Computed values

According to LDA, the (100) surface plane of tetragonal LaPtRhGe2 in P4/nmm, #129 (thickness t = 8.5 Å) has an electron work function of 4.29 eV.
According to HSE06, the (100) surface plane of orthorhombic La3PdGe3 in Imm2, #44 (thickness t = 10.6 Å) has a theoretical energy band gap of 0.00 eV.
According to r2SCAN, tetragonal CaHgGe in P4/nmm, #129 has a DOS within ~0.4 eV of EF of 0.257 states/eV per atom.
According to HSE06, a S_{N} center in orthorhombic YTiNO2 in I212121, #24 (1/8 substitution) (remark: doubtful: it includes the strain energy of another functional's geometry) has a substitution energy of 2.00 eV.
At the PBEsol level, a neutral B_{i} center in tetragonal Ti4BTe2 in I4/m, #87 (simulation box of 28 atoms) shows a DOS within ~0.4 eV of EF of 0.709 states/eV per atom.
According to HISS, a sheet of Sb2SeTe2 has an electron affinity of 4.57 eV.
At the CAM-B3LYP level, In substituting for Al (site 1 of 2) in Ga3Al4P7 in Imm2 (1 in 8) shows a theoretical max. energy gap near EF of 5.009 eV and a theoretical E_gap (HOMO-LUMO) of 5.009 eV.
According to LDA, a neutral Cl interstitial in Cs2SeF2Cl4 in I4/mmm (36-atom cell) has a net magnetic moment of the simulation cell (spin only) of 1 μB and a max. atomic spin moment ms of 0.490 μB.
At the PBEsol level, a (100) film of WCo2Ni (about 9 Å thick ({110} on the underlying tetragonal axes), with Fe for the outermost Co) shows a theoretical energy band gap of 0.00 eV.
According to r2SCAN-L, Ni3In in Pm-3m has a DOS within ~0.4 eV of EF of 0.897 states/eV per atom, a near-EF spin polarization of -37.71 % and a max. atomic spin moment ms of 0.287 μB.
At the r2SCAN+rVV10 level, the (11-20) surface plane of trigonal Si4CGe3 in P3m1, #156 (thickness t = 5.5 Å) shows an electron work function of 4.99 eV.
At the optPBE-vdW level, a neutral Ta vacancy in Ta4CoAl in P4/mcc (24-atom cell) shows a DOS within ~0.4 eV of EF of 0.904 states/eV per atom.
At the r2SCAN+rVV10 level, orthorhombic NbWS3Te in Pmm2, #25 shows a lattice constant a of 3.352 Å, a lattice constant b of 12.87 Å and a length of lattice vector c of 5.793 Å.
According to r2SCAN+D3(BJ)-ATM+SOC, the (101) surface of HfTa4Nb5 in P4/mmm (9.7 Å film) (remark: doubtful: it includes the strain energy of another functional's geometry) has a surface energy per unit area of 2.68 J/m^2.
According to PBEsol, the (100) surface plane of monoclinic TaAu5 in C2/m, #12 (thickness t = 6.0 Å) has an electron work function of 4.65 eV.
At the r2SCAN level, a Hf_{Ti} center in hexagonal TiPtGa in P63/mmc, #194 (1/12 substitution) shows a substitution energy of -0.15 eV.
At the r2SCAN level, the (10-11) surface plane of rhombohedral Ag2Al3 in R-3m, #166 (thickness t = 7.6 Å) shows a surface energy per unit area of 0.98 J/m^2.
According to PBEsol, the (11-20) surface plane of trigonal HfNbCSn in P-3m1, #164 (thickness t = 4.9 Å) has a surface energy per unit area of 2.29 J/m^2.
According to HSE06, MgScIr2Ga2 in P-3m1 has a theoretical energy band gap of 0.00 eV.
At the r2SCAN level, monoclinic CdMg2S2Se in Cm, #8 shows an electron band mass of 0.21 m0.
Experiment gives bulk SiTe (amorphous) an optical gap of 1.24 eV (mobility edge to mobility edge transition, pump-probe reflectivity). According to HSE06+D3, a sheet of SiTe in Cmc21 (1 layer) has a theoretical energy band gap of 1.17 eV.
According to HSE06, monoclinic HfZrMnSi2 in C2/m, #12 has a mean atomic volume of 15.9 A^3/atom.
At the r2SCAN level, tetragonal La2Pt3NiGa4 in P-4m2, #115 shows a lattice constant a of 4.331 Å and a length of lattice vector c of 10.19 Å.
According to HSE06, monoclinic CuAg3Ga2Al2Te8 in C2, #5 has a heat of formation of -0.42 eV/atom.
At the LDA level, a neutral Zn_{Ga} center in orthorhombic TiAuZnGa in Pmmm, #47 (simulation box of 32 atoms) shows a DOS within ~0.4 eV of EF of 0.647 states/eV per atom.
According to revTPSS, monoclinic NbVB2 in Pm, #6 has a DOS within ~0.4 eV of EF of 0.299 states/eV per atom.
According to PBEsol, tetragonal Bi6O8ICl in I4/mmm, #139 has a heat of formation of -1.29 eV/atom.
At the rVV10 level, a Te_{S} center in tetragonal Ag2Bi2O2SSe in P4mm, #99 (1/4 substitution) shows a substitution energy of 0.69 eV.
According to PET-OMAD-S (machine-learned potential), the (11-20) surface plane of trigonal MgZn3Se3Te in P3m1, #156 (thickness t = 4.1 Å) has a surface energy per unit area of 0.30 J/m^2.
According to r2SCAN+SOC, a neutral Ti_{Ta} center in trigonal Ti2TaMo3 in P3m1, #156 (36-atom supercell, elemental reference states) (remark: doubtful: it includes the strain energy of another functional's geometry) has an E_form of 0.12 eV.
According to HISS, a sheet of CrS2 in R3m (2 layers) has an electron band mass of 0.50 m0.
According to HSE06+D3(BJ), a sheet of HfSeTe in P21/m (2 layers) has a theoretical min. direct gap of 0.623 eV.